- CH2OH adsorbed on Mo(110) precovered with 1.7 PhEt per nm², 1.75 nm² cell, PhEt: ethylbenzene: r²SCAN+rVV10//rev-vdW-DF2 (remark: the same calculation in rev-vdW-DF2 missed its lab check on clean surfaces; the search may have missed a lower arrangement of the layer; the clean surface's cell may differ in width) change in adsorbate binding energy from the clean surface (positive = weakened, negative = strengthened) 0.16 eV
- CH3OH adsorbed on Ru(0001) precovered with 1.9 (Cp) per nm², 1.59 nm² cell: rev-vdW-DF2 (remark: this method missed its lab check on clean surfaces; the clean surface's cell may differ in width) change in adsorbate binding energy from the clean surface (positive = weakened, negative = strengthened) 0.16 eV
- BH₂ on Rh(111) in the presence of preadsorbed acac (1.3 ligands/nm²), 1.57 nm² cell, acac: acetylacetonate: RPBE//rev-vdW-DF2 (remark: the same calculation in rev-vdW-DF2 missed its lab check on clean surfaces; a bond is so stretched that an adsorbate may be little more than its pieces; the clean surface's cell may differ in width) change in adsorbate binding energy from the clean surface (positive = weakened, negative = strengthened) 0.04 eV